First-principles data

Formula; System; Functional; Remark; Result
β-Si3N4(10-10) after N → 3 Br substitution at 2.3 sites/nm² on the clean surface; 1.32 nm^2 surface supercell; HSE06//r2SCAN+rVV10; a rebuilt layer, which a real surface needn't reach; "valence band maximum of the slab's upper half relative to vacuum -6.00 eV; vacuum-referenced CBM projected on the upper half of the slab -2.16 eV"
initially bare wurtzite ZnO(10-10) with 1.5 O per 100 Å² each replaced by 2 Br; 1.34 nm^2 surface supercell; HSE06//r2SCAN+rVV10; a rebuilt layer, which a real surface needn't reach; "valence band maximum of the slab's upper half relative to vacuum -6.95 eV; vacuum-referenced CBM projected on the upper half of the slab -4.22 eV"
4H-SiC(000-1) terminated by one H per top-layer C atom, after adsorption of 3.1 HCl nm⁻²; 0.98 nm^2 surface supercell; r2SCAN+rVV10; "a rebuilt layer, which a real surface needn't reach; on the hexagonally stacked one of this polytype's two terraces; this method missed its lab check on level shifts"; "valence band maximum of the slab's upper half relative to vacuum -4.99 eV; vacuum-referenced CBM projected on the upper half of the slab -2.06 eV"
OH-terminated amorphous Ta2O5 (restructured, HCl uptake of 1.6 molecules nm⁻²); 1.27 nm^2 surface supercell; r2SCAN+rVV10; "one patch of a glass that a learned potential made; the starting surface has a lower form"; "valence band maximum of the slab's upper half relative to vacuum -7.55 eV; vacuum-referenced CBM projected on the upper half of the slab -3.84 eV"
4.4 O per nm² adsorbed on fully H-capped Ge(110) (one H on every topmost Ge); 1.36 nm^2 surface supercell; HSE06//r2SCAN+rVV10; r2SCAN+rVV10 missed its lab check on level shifts; "valence band maximum of the slab's upper half relative to vacuum -5.42 eV; vacuum-referenced CBM projected on the upper half of the slab -4.01 eV"
diamond(111), with one H on each top C atom, after adsorbing 18.3 O per nm²; 0.88 nm² cell; HSE06//r2SCAN+rVV10; r2SCAN+rVV10 missed its lab check on level shifts; valence band maximum of the slab's upper half relative to vacuum -5.62 eV
F-terminated Si(111) (one F per top Si atom) with 6.9 F per nm² additionally adsorbed; 1.15 nm^2 surface supercell; r2SCAN+rVV10; "a rebuilt layer, which a real surface needn't reach; this method missed its lab check on level shifts"; "valence band maximum of the slab's upper half relative to vacuum -6.93 eV; vacuum-referenced CBM projected on the upper half of the slab -5.45 eV"